Simulation summary

formula, system, method, remark, result
a-InGaZnO4 (cooling rate 270 K/ps), "O atom (bonded to 3 Ga; 3.02 Å from the defect) at an O vacancy (charge 0; the missing O was bonded to 1 Ga and 2 Zn; nearest metals Ga at 1.5 Å, Zn at 1.7 Å, Zn at 1.9 Å, Ga at 2.7 Å and Ga at 2.7 Å)", r2SCAN, such values missed their lab check; a learned potential made the glass; includes a lasting rearrangement of the glass, ¹⁷O quadrupolar coupling constant C_Q -3.57 MHz; quadrupolar asymmetry 0.75
"amorphous multicomponent oxide with In, Ga and Zn cations in a mole ratio of 2:1:1", "O atom (bonded to 2 In and 1 Zn at 1.86 to 2.12 Å), melt-quench model no. 6, without defects", r²SCAN with semicore states, such values missed their lab check; a learned potential made the glass, ¹⁷O quadrupolar coupling constant C_Q 3.10 MHz
amorphous In-Ga-Zn oxide (In:Ga:Zn = 4:1:1), "O atom (bonded to 3 In and 1 Zn at 2.08 to 2.21 Å), defect-free, quenched sample 3", LAK on r²SCAN geometries, such values missed their lab check; a learned potential made the glass, ¹⁷O quadrupolar coupling constant C_Q 2.25 MHz
amorphous In2O3, "O atom (of a hydroxyl; neighbours In at 2.20 Å (which has 5 O), In at 2.24 Å (6 O), In at 2.35 Å (6 O); H at 0.990 Å; 0.99 Å from the defect) at interstitial H (charge -1; as a hydroxyl; nearest metals In at 2.6 Å, In at 2.7 Å, In at 2.8 Å, In at 2.9 Å and In at 3.0 Å)", LAK on r²SCAN geometries, "such values missed their lab check; a learned potential made the glass; metals trap two of the electrons, and in HSE06 such forms are almost never as stable as charge +1; includes a lasting rearrangement of the glass", ¹⁷O quadrupolar coupling constant C_Q -4.94 MHz; quadrupolar asymmetry 0.39
amorphous In-Ga mixed oxide with a molar In-to-Ga ratio of 1:2, "O atom (bonded to 3 Ga at 1.84 to 1.96 Å) (the higher in coupling of 2 such), melt-quench model no. 2, without defects", LAK on r²SCAN geometries, such values missed their lab check; a learned potential made the glass, ¹⁷O quadrupolar coupling constant C_Q 6.06 MHz
"amorphous multicomponent oxide with In, Ga and Zn cations in a mole ratio of 1:1:2", "O atom (bonded to 2 In, 1 Ga and 1 Zn at 1.90 to 2.27 Å), melt-quench model no. 5, without defects", r²SCAN with semicore states, such values missed their lab check; a learned potential made the glass, ¹⁷O quadrupolar coupling constant C_Q 2.82 MHz
"amorphous multicomponent oxide with In, Ga and Zn cations in a mole ratio of 1:3:2", "O atom (bonded to 1 In, 1 Ga and 2 Zn; 3.19 Å from the defect) at interstitial H (charge +1; as a hydroxyl; nearest metals Zn at 2.4 Å, In at 2.5 Å, In at 2.8 Å, Ga at 2.9 Å and Zn at 2.9 Å)", LAK on r²SCAN geometries, "such values missed their lab check; a learned potential made the glass; the sign means little, as η is near 1", ¹⁷O quadrupolar coupling constant C_Q -1.87 MHz
"amorphous multicomponent oxide with In, Ga and Zn cations in a mole ratio of 3:1:2", "O atom (bonded to 1 Ga and 2 Zn at 1.86 to 1.94 Å), melt-quench model no. 5, without defects", r²SCAN with semicore states, such values missed their lab check; a learned potential made the glass, ¹⁷O quadrupolar coupling constant C_Q 5.07 MHz
amorphous In-Zn mixed oxide with a molar In-to-Zn ratio of 1:3, "O atom (bonded to 1 In and 3 Zn; 3.45 Å from the defect) at an O vacancy (charge 0; the missing O was bonded to 2 In and 2 Zn; nearest metals Zn at 1.5 Å, In at 1.9 Å, In at 2.4 Å, Zn at 2.6 Å and Zn at 3.0 Å)", HSE06 on r²SCAN geometries, such values missed their lab check; a learned potential made the glass; it may ionize in a larger cell; includes a lasting rearrangement of the glass, ¹⁷O quadrupolar coupling constant C_Q 2.22 MHz